Simulation summary

U4SbPN4 (Cmmm, No. 65) | DFT-HSE06 (remark: doubtful: it includes the strain energy of another functional's geometry) | formation energy referenced to the I4/mmm phases of U2SbN2 and U2PN2: -72.86 meV per atom